Formula  Symmetry  Theory  Remark  Formation energy from the elements [eV/atom]  expt.
β-Ga2O3  -  WC  doubtful: the pseudopotential, basis or grid may have caused an error  -1.93  formation enthalpy = -1080 kJ/mol (298 K)
ReSTe  P-6m2  SevenNet-l3i5 (machine-learned potential)  doubtful: it includes the strain energy of another functional's geometry  -0.03  -
WSiC2  R3m  PBE  doubtful: it includes the strain energy of another functional's geometry  0.28  -
CaMgNH  I4_1md  PET-OMAD-S+D3(BJ) (machine-learned potential)  -  -0.79  -
ZnGePAs  P3m1  MACE-MPA-0 (machine-learned potential)  -  -0.18  -
TlGaSTe  Pm  r2SCAN  doubtful: it includes the strain energy of another functional's geometry  -0.31  -
KNaMnO3  Cmcm  PBE+U  -  -1.85  -
Fe2AsCl  P-6m2  PBE  doubtful: it includes the strain energy of another functional's geometry  0.10  -
Pb3ZrTi2O9  Pmm2  SevenNet-l3i5 (machine-learned potential)  -  -2.35  -
InGaPSb  Pmm2  SevenNet-0 (machine-learned potential)  -  -0.16  -
Ti2SiGe  Pmmm  MACE-MPA-0 (machine-learned potential)  -  -0.49  -
TaNbBi2  Pc  SCAN  doubtful: it includes the strain energy of another functional's geometry  0.41  -
CoNiSi2  Pmn2_1  MACE-MPA-0 (machine-learned potential)  -  -0.54  -
Zr2CO  P4/mmm  LDA  doubtful: it includes the strain energy of another functional's geometry  -1.97  -
SnWS3Se  P3m1  r2SCAN  doubtful: it includes the strain energy of another functional's geometry  -0.39  -
Mo3NbS4Se4  P3m1  SevenNet-0 (machine-learned potential)  doubtful: it includes the strain energy of another functional's geometry  -0.82  -